Calculated properties

At the DFT-r2SCAN level, K2TeI6 (No. 87) shows a hole effective mass m_h* harmonically averaged over directions of 0.830 m0. According to DFT (LDA), Ca4MgTe4S (No. 71) has a hole effective mass m_h* harmonically averaged over directions of 0.597 m0. According to GAM, ZnAt2 (No. 186) has a hole effective mass m_h* harmonically averaged over directions of 0.503 m0. According to DFT-r2SCAN, Mg2NiO3 (No. 164) has a hole effective mass m_h* harmonically averaged over directions of 4.589 m0 and a largest atomic spin magnetic moment of 1.620 Bohr magnetons.